Computed values

Formula, Case, Functional, Remark, Thermochemical reaction threshold ΔE(0 K) [eV]
the gas-phase dissociative ionization e⁻ + NbFCl3 → NbFCl2 + Cl⁺ + 2 e⁻, -, B2GP-PLYP-D3(BJ)//ωB97X-D3(BJ), not checked against measurements, 16.98
the gas-phase dissociative electron attachment e⁻ + AsH2(OSiMe3) → AsH(OSiMe3) + H⁻, -, B2GP-PLYP-D3(BJ)//ωB97X-D3(BJ), not checked against measurements, 2.32
electron-induced loss of a singly charged chlorine cation from gas-phase RhF2Cl leaving neutral RhF2 and 2 free electrons, -, ωB97M-V//ωB97X-D3(BJ), not checked against measurements, 14.84
the gas-phase dissociative ionization e⁻ + [LiI]2 → LiI⁺ + LiI + 2 e⁻, -, r²SCAN-D4//ωB97X-D3(BJ), not checked against measurements, 10.09
the gas-phase dissociative electron attachment e⁻ + SiH2(OEt)2 → SiH(OEt)2 + H⁻, -, B2GP-PLYP-D3(BJ)//ωB97X-D3(BJ), not checked against measurements, 3.44
gas-phase dissociative electron attachment e⁻ + Co(allyl)(CO)2 → Co(CO)2 + allyl⁻, -, B2GP-PLYP-D3(BJ)//ωB97X-D3(BJ), not checked against measurements; spin-contaminated, 2.44
gas-phase ion-pair formation e⁻ + BMe2(CH2tBu) → BMe2⁺ + CH2tBu⁻ + e⁻, -, B2GP-PLYP-D3(BJ)//ωB97X-D3(BJ), not checked against measurements, 10.12
gas-phase dissociative ionization e⁻ + HfF(NMe2)2 → Hf(NMe2)2⁺ + F + 2 e⁻, -, r²SCAN-D4//ωB97X-D3(BJ), not checked against measurements, 12.57
gas-phase ion-pair formation e⁻ + SnF4(NHMe2) → SnF3(NHMe2)⁺ + F⁻ + e⁻, -, ωB97M-V//ωB97X-D3(BJ), not checked against measurements, 8.82
gas-phase dissociative electron attachment e⁻ + TaCl2(OMe) → TaCl2 + OCH3⁻, -, PBE0-D3(BJ)//ωB97X-D3(BJ), not checked against measurements; a ground state's spin is unsure, 3.45
the gas-phase dissociative ionization e⁻ + TaOF2 → TaOF⁺ + F + 2 e⁻, -, r²SCAN-D4//ωB97X-D3(BJ), not checked against measurements, 14.90
the gas-phase ion-pair formation e⁻ + AuMe(CNMe) → AuMe⁺ + CNMe⁻ (as loosely held pieces) + e⁻, CNMe: methyl isocyanide, r²SCAN-D4//ωB97X-D3(BJ), not checked against measurements, 11.55
the gas-phase dissociative electron attachment e⁻ + CHF2CH2 → C2H3F + F⁻, "parent molecule: 2,2-difluoroethyl radical", B2GP-PLYP-D3(BJ)//ωB97X-D3(BJ), not checked against measurements, -1.11
the gas-phase ion-pair formation e⁻ + GaMe(nBu) → GaMe⁺ + nBu⁻ + e⁻, -, PBE0-D3(BJ)//ωB97X-D3(BJ), not checked against measurements, 9.15
gas-phase DEA channel WF5(SH) + e⁻ → WF5 + SH⁻, -, B2GP-PLYP-D3(BJ)//ωB97X-D3(BJ), not checked against measurements, 0.27
electron-induced loss of a singly charged oxygen cation from gas-phase COS leaving neutral CS and 2 free electrons, -, CCSD(T)//ωB97X-D3(BJ), not checked against measurements, 20.32
gas-phase dissociative ionization e⁻ + c-C4HF7 → c-C4F7⁺ + H + 2 e⁻, parent molecule: heptafluorocyclobutane, PBE0-D3(BJ)//ωB97X-D3(BJ), -, 14.19
gas-phase dissociative ionization e⁻ + TiCl3(NHMe) → TiCl2(NHMe)⁺ + Cl + 2 e⁻, -, PBE0-D3(BJ)//ωB97X-D3(BJ), not checked against measurements, 11.83
polar dissociation of an isolated FeI(CO)3 molecule to Fe(CO)3⁺ and I⁻ by electron impact, -, r²SCAN-D4//ωB97X-D3(BJ), not checked against measurements; a ground state's spin is unsure, 7.27
"dissociative (e,2e) ionization of gas-phase MnI(CO)2 to CO⁺ and neutral MnI(CO)", -, ωB97M-V//ωB97X-D3(BJ), not checked against measurements, 14.86
electron-impact dissociative attachment of SF5Cl gas forming SF4Cl and F⁻, -, ωB97M-V//ωB97X-D3(BJ), not checked against measurements, 0.59
the gas-phase dissociative electron attachment e⁻ + MoFCl4 → MoCl4 + F⁻, -, PBE0-D3(BJ)//ωB97X-D3(BJ), not checked against measurements, 0.01
gas-phase DEA channel Zr(OH)4 + e⁻ → Zr(OH)3⁻ + OH, -, B2GP-PLYP-D3(BJ)//ωB97X-D3(BJ), not checked against measurements, 5.12
polar dissociation of an isolated InH3(AsH3) molecule to InH2(AsH3)⁺ and H⁻ by electron impact, -, B2GP-PLYP-D3(BJ)//ωB97X-D3(BJ), not checked against measurements, 8.33